First-principles data

When a surface Mo atom (bonded to H, O and 10 Mo, and to C of the adsorbate; 1.1 Å below the adsorbate-free surface's top heavy atom) beside reacted imidazole (split into C3H3N2 (on Mo) and H (on Mo)) on Mo(110) slab with a p(2×1) array of O adatoms in threefold-coordinated hollows (½ monolayer) (coverage = 0.89/nm2) is calculated with r²SCAN+rVV10 (remark: other products may be lower), the Mo–H bond length is 1.84 Å, the Mo–O bond length is 2.15 Å, the length of the shortest molybdenum–molybdenum bond is 2.64 Å, the maximum bond distance r_max(Mo–Mo) is 3.24 Å and the d(Mo–C_ads) is 2.13 Å.